{"formula": "delafossite CuCoO₂", "xc": "HSE06", "calculated smallest direct band-gap energy E_g,dir [eV]": 3.25}
{"formula": "RbZnSb", "sg": "P6₃/mmc", "xc": "HSEsol", "calculated smallest direct band-gap energy E_g,dir [eV]": 1.19, "calculated density [g/cm3]": 4.60, "ΔE vs. competing phases [meV atom⁻¹]": -88}
{"formula": "ZnTa₂O₆", "sg": "Pbcn", "xc": "r2SCAN", "calculated smallest direct band-gap energy E_g,dir [eV]": 3.57, "observed": "band gap 4.36 eV"}
{"formula": "Pa₂ZnAs₄", "sg": "I-42d", "xc": "HSE06", "calculated smallest direct band-gap energy E_g,dir [eV]": 0.39}
{"formula": "Hg2ICl", "sg": "P3m1", "xc": "HSE06", "calculated smallest direct band-gap energy E_g,dir [eV]": 1.99}
{"formula": "MnSeO₃", "sg": "P2₁/c", "xc": "r²SCAN+U", "calculated smallest direct band-gap energy E_g,dir [eV]": 3.82}
{"formula": "Rb2CoPdF6", "sg": "C2/m", "xc": "r²SCAN+U", "calculated smallest direct band-gap energy E_g,dir [eV]": 1.93}
{"formula": "Tl2HgSe4", "sg": "I-4", "xc": "HSE06", "calculated smallest direct band-gap energy E_g,dir [eV]": 0.57, "calculated E_g (with SOC) [eV]": 0.43}